ordered Mg0.5Zn0.5O [Pmn21, No. 31] was studied in PET-OMAD-S (machine-learned potential), where its volume equals 11.9 Å³ per atom.
NbAl3 [I4/mmm, No. 139] was studied in revTPSS, where its formation energy equals -0.35 eV per atom.
A sheet of ZrTe2 was studied in PBEsol, where its lowest optical phonon at the zone centre (negative if imaginary) equals 97.87 cm⁻¹.
Within rVV10, NiCu2Al [F-43m, No. 216] (P = 6 GPa) is found to have a volume of 11.8 Å³ per atom.
Ru4PdNi3Si4 [Pm, No. 6] (+0.5% [010] uniaxial strain) was studied in r²SCAN, where its volume equals 12.4 Å³ per atom.
HfGeO4 [Pc, No. 7] was studied in WC, where its electron effective mass equals 0.55 electron masses.
Mg3Al2N4 [C2/c, No. 15] was studied in PBE, where its volume equals 11.1 Å³ per atom.
A sheet of As2Sb2SeS3Te2 was studied in PBEsol, where its mean distance to the nearest neighbour equals 2.551 Å, its height between the outermost atoms equals 7.232 Å, its lattice constant a equals 7.838 Å, its lattice constant b equals 13.54 Å and its mean distance from the As site to its first shell of neighbours equals 2.718 Å.